Simulation summary

Y5Ge3 in P63/mcm by DFT-PBEsol => density of states within about 0.4 eV of the Fermi level 0.637 states/eV per atom
AlB2-type NbB2 in P6/mmm, yttrium dopant on a niobium site, Y doping level: 4.17% by DFT-PBEsol => density of states within about 0.4 eV of the Fermi level 0.319 states/eV per atom
Hf2ZrNbN4 in I-4m2, (100) surface, 9.0 Å film by HSEsol (remark: doubtful) => work function 2.37 eV
monoclinic Sr4Ni3PdSe8 in C2/m by DFT-PBEsol => volume 24.0 Å³ per atom
orthorhombic Ta3B4 in Immm, tin dopant on a tantalum site (7-fold site), site fraction 1/15 by DFT-PBEsol => density of states within about 0.4 eV of the Fermi level 0.268 states/eV per atom
NaCdAs in F-43m, (110) surface, 18.4 Å film by HISS => ionization potential 4.07 eV
LiHTe in Pmc21 by DFT (LDA) => formation energy -0.47 eV per atom
Ti3Sn in Cmcm, (110) surface, 5.0 Å film by hybrid DFT (HSE06) => density of states within about 0.2 eV of the Fermi level 1.144 states/eV per atom
(100) tetragonal Mn4RhCo3 surface in I4/mmm, 10.1 Å slab by AM05 => density of states within about 0.2 eV of the Fermi level 1.145 states/eV per atom, spin polarisation near the Fermi level 25.81 %, largest spin moment on one atom 3.392 μB
Sr8AuP5 in I-4, Se substituting for P (site 2 of 2), 1 in 10 by MACE-MPA-0 (machine-learned potential) => substitution energy -1.67 eV
CuAlTe2 in Pm, sheet, 3 layers by DFT (LDA) => ionization potential 4.65 eV
(001) cubic PdNi4S8 surface in F-43m, 14.2 Å slab by DFT (r2SCAN) => work function 5.52 eV
CuNi2In in Cmcm by TPSS => theoretical band gap 0.00 eV
Hf3MoRu2 in P4/mmm by optB88-vdW => density of states within about 0.2 eV of the Fermi level 0.675 states/eV per atom
tetragonal Sc4PdAg3 in P4/mmm, neutral vacancy on the scandium sublattice (8-fold site), supercell of 32 atoms by MS-B86bl => density of states within about 0.4 eV of the Fermi level 0.777 states/eV per atom
Y2RuNi in Fm-3m, (110) surface, 9.5 Å film by hybrid DFT (HSE06) => theoretical band gap 0.00 eV